Compound & Symmetry & Case & Theory & Surface energy γ [J m-2] \\
\hline
Co1 In2 Sc3 & P4/mmm, no. 123 & (110) surface plane, 9.0 Å film & DFT-PBEsol & 1.28 \\
Cu4Al & P21/m & (100) surface, 8.4 Å film & MACE-MPA-0 (machine-learned potential) & 1.52 \\